Computed values

With optB86b-vdW, we obtain for an R-type WSe2 homobilayer midway between the AbA BcB and AbA CaC registries (in-plane lattice strained +1% along both axes, site letters run upward, cations lowercase and anions uppercase) (remark: not checked against measurements; sensitive to the choice of valence shells) an energy relative to AbA BcB stacking of 16.55 meV per unit cell and an interlayer separation measured between the facing planes of atoms of 3.301 Å.
With LAK, we obtain for Hf5ZnSb3 (space group P63/mcm) (DFT-r2SCAN optimised crystal structure) an a-axis ρ₀λ figure of merit in the constant-mean-free-path approximation of 27.5 ×10⁻¹⁶ Ω m², a resistivity–mean free path product for transport along c, constant-λ approximation of 24.5 ×10⁻¹⁶ Ω m² and a ratio λ/⟨σ⟩ of mean free path to direction-averaged conductivity (constant λ) of 26.4 ×10⁻¹⁶ Ω m².
Calculations on an interstitial B atom in 4H-silicon carbide (total magnetization (μB): 0 for q = +3, 1 for q = +2, metastable minimum for q = +2) with HSE06 (remark: such energies were too low in their lab check) yield a vertical optical ionization energy, electron to the conduction band, initial charge state +2 of 2.62 eV and a vertical photoluminescence energy for hole capture at charge +2 of 0.52 eV.
Calculations on a native O interstitial in magnesium oxide (charge +1, spin 1/2, about C2h symmetry, nucleus: Mg with 6 O at 1.94 to 2.17 Å, 1.95 Å from the atom with the most spin, mean of 4 alike) with DD-PBE0 on HSE06 geometries yield a ²⁵Mg quadrupolar coupling constant C_Q of -7.63 MHz and a Voronoi spin population of the atom of -0.002 electrons.